DFT results

Crystal, System, Theory, Remark, Result
"amorphous Si2N2O with 1.7 NH2, 3.4 OH and 3.4 NH per nm²", "reaction O-[C3H9Si]* + HfCl4 → O-HfCl3* + [C3H9Si]Cl at a full inhibitor layer of (dimethylamino)trimethylsilane (bound by SiMe3(NMe2) + H* → SiC3H9* + C2H7N; 2.5 per nm²), 1.18 nm² cell, gas at 10 Pa", transition-state theory on rev-vdW-DF2//r2SCAN+rVV10, not checked against measurements; its edge-sharing tetrahedra may be unusually reactive; one patch of a glass that a learned potential made; the slab has a lower form; with estimated vibrations, "log10 of the net rate per site in s⁻¹, ignoring competing reactions (150 °C) -21.0; log10 of the net rate per site in s⁻¹, ignoring competing reactions (250 °C) -17.2; log10 of the net rate per site in s⁻¹, ignoring competing reactions (350 °C) -14.7"
bare tungsten(110), "reaction Mo(cht)(CO)3 → Mo(cht)(CO)3* (between the inhibitors; Mo(cht)(CO)3 = tricarbonyl(cycloheptatriene)molybdenum) at a full inhibitor layer of 3-hexyne (bound by hexyne → C6H9* + ½ H2; 3.4 per nm²), less one molecule per cell,, 10 Pa gas pressure, 1.48 nm² cell", transition-state theory on rev-vdW-DF2//r2SCAN+rVV10, "not checked against measurements; from a constrained structure, not a true saddle; the top may be a constrained point on the way into the layer; with estimated vibrations", "log10 of the net rate per site in s⁻¹, ignoring competing reactions (150 °C) -2.3; log10 of the net rate per site in s⁻¹, ignoring competing reactions (250 °C) -2.8; log10 of the net rate per site in s⁻¹, ignoring competing reactions (350 °C) -3.1"
clean Mo(110) surface versus an a-SiO2 surface with 4.1 OH groups per nm², "initial uptake of MoCl5 after the inhibitor acetylacetone (enol) (100 Pa; a full layer wherever it stays), P_prec = 10 Pa", transition-state theory on optB88-vdW//r2SCAN+rVV10 (no better than guessing on published processes), "r2SCAN+rVV10 missed its lab check on sticking probabilities; first steps on ideal surfaces, not a film's selectivity; one patch of a glass that a learned potential made; the limits are for a further step that takes 1 s or no time; the slab has a lower form; this approach missed its lab check on selectivity; uptake on Mo(110) is rough; uptake on SiO2 may be too low", lower limit of log10 of the uptake rate on Mo(110) over that on SiO2 (250 °C) -4.6; lower limit of log10 of the uptake rate on Mo(110) over that on SiO2 (400 °C) -7.3; lower limit of log10 of the uptake rate on Mo(110) over that on SiO2 (550 °C) -8.6; upper limit of log10 of the uptake rate on Mo(110) over that on SiO2 (250 °C) 0.0; upper limit of log10 of the uptake rate on Mo(110) over that on SiO2 (400 °C) -1.3; upper limit of log10 of the uptake rate on Mo(110) over that on SiO2 (550 °C) -1.2
gaseous RuHF4, -, PBE0-D3(BJ), -, dipole moment 0.52 D; HOMO energy -9.84 eV; calculated HOMO-LUMO gap 4.15 eV; zero-point energy 43.4 kJ/mol; standard entropy at 298 K 338 J/(mol K); harmonic wavenumber of the strongest infrared band 730 cm-1